Simulation summary

When P at the Σ3 (111)[1-10] symmetric tilt grain boundary (coherent twin) in fcc Rh (substituting for Rh, 3.2 solute atoms per nm²) is calculated with DFT (r2SCAN), the min. P-Rh interatomic distance, d_min is 2.51 Å, the net Bader charge of the P solute atom is -0.10 e and the expansion normal to the boundary relative to the clean boundary is -0.03 Å.